compound & case & method & remark & result \\
\hline
amorphous In-Ga-Zn oxide (In:Ga:Zn = 5:1:3) & O atom (bonded to 2 In and 2 Zn; 2.58 Å from the defect) at interstitial H (charge -1; as H on metal; nearest metals In at 1.8 Å, In at 2.0 Å, Zn at 2.5 Å, Zn at 2.7 Å and In at 2.9 Å) & DFT (r2SCAN) & such values missed their lab check; a learned potential made the glass; usually not the lowest form at this charge & ¹⁷O quadrupolar coupling constant C_Q -2.12 MHz; asymmetry η$_{Q}$ of the quadrupole coupling tensor 0.74 \\
amorphous Ga-Zn mixed oxide with a molar Ga-to-Zn ratio of 1:2 & O atom (bonded to 1 Ga and 2 Zn; 3.48 Å from the defect) at an O vacancy (charge 0; the missing O was bonded to 1 Ga and 2 Zn; nearest metals Ga at 1.5 Å, Zn at 1.5 Å, Zn at 1.9 Å, Ga at 3.0 Å and Zn at 3.3 Å) & HSE06 on r2SCAN geometries & such values missed their lab check; a learned potential made the glass; the sign means little, as η is near 1 & ¹⁷O quadrupolar coupling constant C_Q 4.63 MHz \\
amorphous InGaZnO_x (In/Ga/Zn molar ratio 2/3/1) & O atom (bonded to 1 In and 2 Ga; to 1 In and 3 Ga without the defect; 2.76 Å from the defect) at interstitial H (charge +1; as a hydroxyl; nearest metals Ga at 2.3 Å, Ga at 2.5 Å, Ga at 2.5 Å, Ga at 2.9 Å and Zn at 3.0 Å) & HSE06 on r2SCAN geometries & such values missed their lab check; a learned potential made the glass; includes a lasting rearrangement of the glass & ¹⁷O quadrupolar coupling constant C_Q 6.16 MHz \\
amorphous Ga-Zn mixed oxide with a molar Ga-to-Zn ratio of 2:1 & O atom (bonded to 2 Ga at 1.80 to 1.82 Å), defect-free, quenched sample 8 & DFT (r2SCAN) & such values missed their lab check; a learned potential made the glass & ¹⁷O quadrupolar coupling constant C_Q 5.05 MHz; asymmetry η$_{Q}$ of the quadrupole coupling tensor 0.65 \\